First-principles data

Sr2ZrTaO6 in Fm-3m by r2SCAN => Hill-averaged Poisson ratio 0.294, speed of sound (longitudinal, polycrystalline) 6.702 km/s, polycrystalline transverse sound velocity 3.619 km/s, Debye characteristic temperature from elastic data 502.9 K
Nb3Ag in Pm-3n by r2SCAN => Hill-averaged Poisson ratio 0.360, speed of sound (longitudinal, polycrystalline) 5.217 km/s, polycrystalline transverse sound velocity 2.440 km/s, Debye characteristic temperature from elastic data 313.1 K
Ta6GeSb in Pm-3 by PBEsol => Hill-averaged Poisson ratio 0.336, speed of sound (longitudinal, polycrystalline) 4.453 km/s, polycrystalline transverse sound velocity 2.214 km/s, Debye characteristic temperature from elastic data 285.5 K
NiBr2 in Pa-3 by PBEsol (remark: not the ground state; doubtful) => Hill-averaged Poisson ratio 0.379, speed of sound (longitudinal, polycrystalline) 4.008 km/s, polycrystalline transverse sound velocity 1.769 km/s, Debye characteristic temperature from elastic data 222.4 K
Cs2TeBr6 in Fm-3m, at the lattice parameters of Cs2TeI6 by r2SCAN => Hill-averaged Poisson ratio 0.156, speed of sound (longitudinal, polycrystalline) 0.919 km/s, polycrystalline transverse sound velocity 0.587 km/s, Debye characteristic temperature from elastic data 53.28 K
Hf4GaS8 in F-43m, at the lattice parameters of Ti4GaS8 by PBEsol => Hill-averaged Poisson ratio 0.376, speed of sound (longitudinal, polycrystalline) 4.693 km/s, polycrystalline transverse sound velocity 2.089 km/s, Debye characteristic temperature from elastic data 266.2 K
MgCu2-type ZrW2 by PBEsol => Hill-averaged Poisson ratio 0.325, speed of sound (longitudinal, polycrystalline) 4.992 km/s, polycrystalline transverse sound velocity 2.540 km/s, Debye characteristic temperature from elastic data 322.4 K
La6C2BiSb in Fm-3m by PBEsol => Hill-averaged Poisson ratio 0.251, speed of sound (longitudinal, polycrystalline) 4.080 km/s, polycrystalline transverse sound velocity 2.353 km/s, Debye characteristic temperature from elastic data 259.1 K
TaMo in Fd-3m, at the lattice parameters of WMo by r2SCAN => Hill-averaged Poisson ratio 0.366, speed of sound (longitudinal, polycrystalline) 5.289 km/s, polycrystalline transverse sound velocity 2.430 km/s, Debye characteristic temperature from elastic data 325.0 K
MnV5Cr2 in I4/mmm by r2SCAN (remark: doubtful) => Hill-averaged Poisson ratio 0.424
LiZrRhPb in F-43m by rVV10 => Hill-averaged Poisson ratio 0.311, speed of sound (longitudinal, polycrystalline) 4.293 km/s, polycrystalline transverse sound velocity 2.249 km/s, Debye characteristic temperature from elastic data 285.4 K
Ta7Pd in Pm-3 by r2SCAN => Hill-averaged Poisson ratio 0.321, speed of sound (longitudinal, polycrystalline) 4.524 km/s, polycrystalline transverse sound velocity 2.324 km/s, Debye characteristic temperature from elastic data 296.4 K
LiCu3 in Pm-3m, at the lattice parameters of AuCu3 by PBEsol => Hill-averaged Poisson ratio 0.294, speed of sound (longitudinal, polycrystalline) 3.910 km/s, polycrystalline transverse sound velocity 2.113 km/s, Debye characteristic temperature from elastic data 298.7 K
NaCaTlSn in F-43m by rev-vdW-DF2 => Hill-averaged Poisson ratio 0.206, speed of sound (longitudinal, polycrystalline) 3.272 km/s, polycrystalline transverse sound velocity 1.991 km/s, Debye characteristic temperature from elastic data 217.1 K
LaYMn2Al6 in Fm-3m by r2SCAN => Hill-averaged Poisson ratio 0.254, speed of sound (longitudinal, polycrystalline) 6.165 km/s, polycrystalline transverse sound velocity 3.538 km/s, Debye characteristic temperature from elastic data 438.7 K
Au3Bi3Te5Se in Cm by PET-OMAD-S (machine-learned potential) => Hill-averaged Poisson ratio 0.366, speed of sound (longitudinal, polycrystalline) 2.284 km/s, polycrystalline transverse sound velocity 1.050 km/s, Debye characteristic temperature from elastic data 114.5 K
RbRuF6 in R-3m by r2SCAN (remark: doubtful: two programs disagree under PBEsol) => Hill-averaged Poisson ratio 0.315, polycrystalline transverse sound velocity 1.527 km/s, Debye characteristic temperature from elastic data 201.7 K
MgZrCd in P4/nmm by r2SCAN (remark: doubtful) => Hill-averaged Poisson ratio 0.265, polycrystalline transverse sound velocity 2.519 km/s, Debye characteristic temperature from elastic data 299.1 K
CsAsCl6 in F-43m by HSE06 => Hill-averaged Poisson ratio 0.346, speed of sound (longitudinal, polycrystalline) 1.653 km/s, polycrystalline transverse sound velocity 0.803 km/s, Debye characteristic temperature from elastic data 80.96 K
Nb6WSi in Pm-3, at the lattice parameters of V6WSi by HSE06 => Hill-averaged Poisson ratio 0.358, speed of sound (longitudinal, polycrystalline) 7.502 km/s, polycrystalline transverse sound velocity 3.533 km/s, Debye characteristic temperature from elastic data 499.5 K
antifluorite Mg2C by r2SCAN => Hill-averaged Poisson ratio 0.152, speed of sound (longitudinal, polycrystalline) 9.335 km/s, polycrystalline transverse sound velocity 5.977 km/s, Debye characteristic temperature from elastic data 826.6 K
Ag3TlZrS4 in P-43m by HSE06 => Hill-averaged Poisson ratio 0.391, speed of sound (longitudinal, polycrystalline) 2.946 km/s, polycrystalline transverse sound velocity 1.248 km/s, Debye characteristic temperature from elastic data 138.4 K
RuNi3 in Pm-3m by WC => Hill-averaged Poisson ratio 0.323, speed of sound (longitudinal, polycrystalline) 6.178 km/s, polycrystalline transverse sound velocity 3.161 km/s, Debye characteristic temperature from elastic data 471.3 K
2H-NbSe2 in P6_3/mmc by vdW-DF3-opt2 => Hill-averaged Poisson ratio 0.305